a substrate-free Hf₀.₅Zr₀.₅O₂ film with a thickness of 6 cation layers, cut parallel to the (010) plane of the polar Pca21 crystal (polar axis c, Hf and Zr in alternate planes, with 1 × (O added as a peroxide) on each face per 27 Å² cell) was studied in r2SCAN+rVV10 (remark: not checked against measurements; rough), where its triplet–singlet energy difference (positive when the singlet is lower) equals 3.9 eV.